With r2SCAN+U, we obtain for MgZn2MnO4 [I-42m] a Néel point of 5.3 K, a mean-field ordering temperature of 13 K, a Curie-Weiss temperature θ_CW of -3.7 K, a magnon bandwidth W of 1.7 meV and a maximum spin-wave velocity of 0.59 km s⁻¹.
With r2SCAN+rVV10, we obtain for La6Ge2PS3 [C2/m, no. 12] a real part of the dielectric function at 633 nm of 4.5 and an imaginary part of the dielectric constant at a wavelength of 633 nm of 6.6.